{"formula": "Sr2Cu2Sn", "sg": "C2/c, no. 15", "xc": "r2SCAN", "bare plasma frequency ωpl [eV]": 1.65, "Fermi velocity vF (rms) [×10⁵ m/s]": 3.83, "ρλ [×10⁻¹⁶ Ω m²]": 74.6, "ħω_p,min [eV]": 1.22, "maximum plasma energy ħω_p [eV]": 2.05, "product of bulk resistivity and mean free path (ρ0λ) along the optimal axis [×10⁻¹⁶ Ω m²]": 53.7}
{"formula": "WCo3Ni4", "sg": "I4/mmm", "xc": "r2SCAN", "wavelength of the dip in reflectivity [nm]": 500, "R at the reflectance dip [%]": 64}
{"formula": "PdCu6Zn2", "sg": "C2/m", "xc": "r2SCAN", "V/N [Å^3/atom]": 12}
{"formula": "Li2UN2", "sg": "P-3m1, no. 164", "xc": "HSE06", "calculated electronic band gap [eV]": 1.6}
{"formula": "ZnScInS4", "sg": "Imma, no. 74", "xc": "HSE06", "calculated smallest direct gap [eV]": 2.38, "calculated band gap including spin-orbit coupling [eV]": 2.37}
{"formula": "SrPtCuGe2", "sg": "I-4m2", "xc": "r2SCAN", "Sr-site Vzz [×10²¹ V/m²]": -1.58, "electric field gradient asymmetry η at the strontium nucleus": 0.00, "magnitude of the Sr quadrupole coupling constant [MHz]": 11.6, "highest Sr NQR frequency [MHz]": 1.94, "Cu-site Vzz [×10²¹ V/m²]": 0.84, "electric field gradient asymmetry η at the copper nucleus": 0.00}
{"formula": "C9H9Cl3", "sg": "P-1", "xc": "r²SCAN+rVV10", "hole effective mass at 9 degrees from the crystallographic a direction [mₑ]": 4.4, "hole effective mass at 9° from the c axis [mₑ]": 7.0, "hole mass 2° off the (010) normal [mₑ]": 30}
{"formula": "K4SrPu3O12", "sg": "R-3, no. 148", "xc": "r²SCAN+U", "magnetization [T]": 0.22}
{"formula": "FrAm(PO4)2", "sg": "C2/m, no. 12", "xc": "r2SCAN", "ΔEf [eV per atom]": -2.4}
{"formula": "chalcopyrite-type CuPN2", "xc": "r2SCAN", "in-plane (ab) electron effective mass [mₑ]": 0.37, "conduction-band effective mass along c [mₑ]": 0.58}
{"formula": "Sc2ZrCu", "sg": "P4/mmm, no. 123", "xc": "r2SCAN", "incompressibility [GPa]": 80}
{"formula": "TbTiGe", "sg": "P4/nmm, no. 129", "xc": "r2SCAN", "total mag. moment w/o 4f contribution [μB per formula unit]": 0.47, "μ₀M (excl. 4f moments) [T]": 0.087, "percent spin polarization at the Fermi level excluding 4f moments": -31}
{"formula": "SnGeSe2", "sg": "P21/m, no. 11", "case": "119Sn Mössbauer spectrum", "xc": "r²SCAN+rVV10", "Sn IS vs. CaSnO3 or SnO2 [mm/s]": 3.24, "electric quadrupole splitting at the tin nucleus [mm/s]": 1.07, "Sn-site Vzz [×10²¹ V/m²]": -12.8, "electric field gradient asymmetry η at the tin nucleus": 0.16}
{"formula": "Sc13Os3Br16", "sg": "Pnnm, no. 58", "case": "189Os Mössbauer spectrum", "xc": "r²SCAN+rVV10", "mean isomer shift δ (vs. ¹⁸⁹Ir source) [mm/s]": -1.84}
{"formula": "Ca3Zn2Si2", "sg": "C2/m", "xc": "r2SCAN", "C_abs/V of a small sphere in water (400–700 nm) [μm²/μm³]": 17, "C_abs/V of a small sphere in water (700–1350 nm) [μm²/μm³]": 7.8}
{"formula": "La2O2(SO4)", "sg": "C2/c, no. 15", "xc": "r2SCAN", "oxygen 2p occupation number per atom": 4.8, "occupied O 2p band center relative to the valence band maximum [eV]": -2.41}